Simulation summary

According to r²SCAN+U, layered Li₂MnO₃ in C2/m, monoclinic has a bulk modulus of 127 GPa.
According to r²SCAN+rVV10, Gd₂Mn₂I in P6₃/mmc, hexagonal has a bulk modulus of 47 GPa.
At the DFT (r2SCAN) level, Re₂B in I4/mcm, tetragonal shows a bulk modulus of 402 GPa.
According to DFT (r2SCAN), Y₃C₆S₂ in P3̄m1, trigonal has a bulk modulus of 128 GPa.